When an F atom (in F3S; bonded to S) of reacted SF4 (split into F3S (on O and Zr) and F (on Zr)) on bare monoclinic ZrO2(-111) (coverage 0.75 per nm²) is calculated with PBEsol ΔSCF on r²SCAN+rVV10 geometries (remark: not checked against measurements; other products may be lower), the F 1s CLS relative to gas-phase SF4 (F bonded to S, averaged over 4 atoms) is -1.31 eV.
When a C atom (bonded to 3 H and Si; one of 2 alike) of intact adsorbed SiMe2(NMe2)2 on pristine monoclinic HfO2(001) (coverage 0.95 per nm²) is calculated with HSE06 ΔSCF on r²SCAN+rVV10 geometries (remark: its lab check passed, but had no case like this; the surface is metastable, as it has a lower form; a bond of the surface opens), the C 1s binding energy (referenced to the vacuum level of the adsorbate-free surface, calibrated to one measured line) is 290.02 eV.
We ran HSE06 on a complex of P replacing C and Ti replacing Si (PC–TiSi) in 4H-SiC (space group P6_3mc) (in its lowest form at each charge) (remark: not checked against measurements) and found that its lowest principal value of the force dipole tensor at defect charge q = +1, Fermi level at the top of the valence band (positive when it dilates the crystal) is 6.8 eV, its intermediate principal value of the elastic dipole tensor (positive = expansive) for charge state +1, Fermi level at the VBM is 29.3 eV and its largest principal value of the elastic dipole tensor in charge state +1 with the Fermi level at the VBM (positive for lattice expansion) is 29.3 eV.
We ran r²SCAN+rVV10 on ZrCp(NMe2)3 adsorbed on fluorinated bixbyite Y2O3(111), with 3.1 bridging F per nm² (coverage 0.52 per nm², intact) (remark: not checked against measurements) and found that its E_slab+ads − E_slab − E_ads,free is -2.14 eV.
When the gas-phase formation of Al(OH)3 and HCl from Al(OH)2Cl and H2O by protonolysis is calculated with collision-limit rate theory on PW6B95-D3(BJ)//ωB97X-D3(BJ) (remark: the same calculation in ωB97M-V missed its lab check on rates; no saddle was found, and the real rate may be far lower), the log10 of an upper limit on the rate constant (cm³ molecule⁻¹ s⁻¹) at 100 °C in the high-pressure limit is -13.2, the log10 of an upper limit on the rate constant (cm³ molecule⁻¹ s⁻¹) at 200 °C in the high-pressure limit is -12.5, the log10 of an upper limit on the rate constant (cm³ molecule⁻¹ s⁻¹) at 300 °C in the high-pressure limit is -12.0 and the log10 of an upper limit on the rate constant (cm³ molecule⁻¹ s⁻¹) at 400 °C in the high-pressure limit is -11.7.
We ran HISS on amorphous In-Ga-O (In:Ga = 2:1) containing one interstitial O2 molecule (mean over sites beside voids, Fermi level at the conduction band minimum, against O2 gas) (remark: a learned potential made the glass; not checked against measurements, and a related check on crystals missed; without dispersion) and found that its charged-state formation energy (q = -1) is 0.02 eV.
When a Zn atom (bonded to 4 O at 1.86 to 2.12 Å) in amorphous indium gallium zinc oxide with an atomic ratio of In:Ga:Zn = 1:1:4 (defect-free, quenched sample 6) is calculated with r²SCAN with semicore states (remark: such values missed their lab check; a learned potential made the glass), the ⁶⁷Zn quadrupole coupling C_Q (eQV_zz/h) is -27.9 MHz.
We ran LDA + Kubo-Greenwood on PBEsol geometries on randomly distributed Zr_Al substitutional defects in NiAl (space group Pm-3m) (2.8 per 100 lattice sites, or 6% of the Al sites, atoms at rest, averaged over directions) and found that its residual (zero-temperature) resistivity is 25.7 μΩ·cm and its ratio of residual resistivity ρ_0 to defect content is 9.1 μΩ cm per % of sites.
When a Ge atom (bonded to 3 Si at 2.39 to 2.72 Å and 1 Ge at 2.43 Å; 2.1 Å from the defect's centre; 7.7 Å into the Si0.75Ge0.25 from the other interface) at a Si vacancy (charge -2; 8.9 Å into the Si0.75Ge0.25 from the interface) in a stack of SiO2 on Si0.75Ge0.25(001) biaxially strained to the Si lattice constant is calculated with r²SCAN ΔSCF on HSE06 geometries (remark: atoms' shifts narrowly missed their lab check; one small model of the interface; the alloy is an ordered stand-in), the E_B(Ge 2p) − ⟨E_B⟩(Ge 2p inside defect-free Si0.75Ge0.25) is -0.99 eV.
When dissociation of adsorbed SiHOC(CH3)(CHC(CH3)(O)) into adsorbed acetylacetonate (acac) and adsorbed SiH on the Co/Si-terminated (110) surface of CoSi2 (acac: acetylacetonate) is calculated with harmonic transition-state theory on RPBE//rev-vdW-DF2 (remark: the surface itself rearranges; only an estimate, as no saddle converged), the base-10 logarithm of the forward reaction rate constant in s⁻¹ at 200 °C is 9.1, the base-10 logarithm of the forward reaction rate constant in s⁻¹ at 300 °C is 9.7, the base-10 logarithm of the forward reaction rate constant in s⁻¹ at 400 °C is 10.2 and the log10 k_b (s⁻¹ per site, unit coverages) at 300 °C is 4.5.
When a complex of Ca replacing Al and the N vacancy (CaAl–VN) in wurtzite AlN (space group P6_3mc) (charge -1, spin 1/2, about C1 symmetry, nucleus: Ca with 4 N at 2.20 to 2.95 Å, part of the defect, 2.94 Å from the atom with the most spin) is calculated with PBEsol on HSE06 geometries, the C_Q(⁴³Ca) is 1.42 MHz and the local spin population from Voronoi analysis is 0.140 electrons.
We ran r²SCAN+rVV10//rev-vdW-DF2 on Ti(CH3)Cl3* → TiCl3* + CH3* on C54-TiSi2(111) (Si-terminated) with 17.6 H/nm² preadsorbed (1.36 nm² cell) (remark: the same calculation in rev-vdW-DF2 missed its lab check on clean surfaces' barriers; the surface itself rearranges; the layer rearranges into a higher form than its reference, and a lower one may exist; it may split as it lands; the layer has a lower arrangement that the search missed; the barrier may be far too high, as the path may not begin at the reactant's lowest pose; the search may have missed a lower arrangement of the layer; may include a further rebuilding of the surface; only an estimate, as no saddle converged) and found that its intrinsic activation energy of the surface step, from the adsorbed reactant is 0.81 eV.
We ran RPBE//rev-vdW-DF2 on the reaction Ni(tmeda)Cl2* + Al(CH3)3* → Ni(tmeda)Cl* + Al(CH3)3Cl* on Al-terminated Ni2Al3(10-11) (tmeda: tetramethylethylenediamine) (remark: this method puts whole depositions too far uphill) and found that its ΔE_rxn (species adsorbed separately) is -0.63 eV.
When a complex of Al replacing Mg and Li replacing Mg (AlMg–LiMg) in rock-salt MgO (in its lowest form at each charge) is calculated with HSEsol (remark: not checked against measurements), the transition level ε(1+/0) measured from the VBM is 0.01 eV, the ∂(ε(+1/0) − E_VBM)/∂P is -7 meV/GPa and the shift per unit pressure of the (+1/0) trap depth measured from the conduction band edge, E_C − E_T is 71 meV/GPa.
When the gas-phase formation of Al(CH3)2(PH2) and H2 from AlH(CH3)2 and PH3 by protonolysis is calculated with transition-state theory with Eckart tunneling on ωB97M-V//ωB97X-D3(BJ) (remark: this method missed its lab check on rates), the log10 of the per-collision reaction probability at 100 °C in the high-pressure limit is -14.2, the log10 of the per-collision reaction probability at 200 °C in the high-pressure limit is -12.2, the log10 of the per-collision reaction probability at 300 °C in the high-pressure limit is -10.8 and the log10 of the per-collision reaction probability at 400 °C in the high-pressure limit is -9.8.
We ran r2SCAN on decohesion between adjacent (0001) planes in Si (space group P6_3/mmc) (hexagonal-diamond structure, cut between atomic planes 2.37 Å apart) (remark: not checked against measurements; may depend on the slab's thickness) and found that its ideal work of separation to form two surfaces relaxed with (1×1) periodicity is 3.21 J/m2.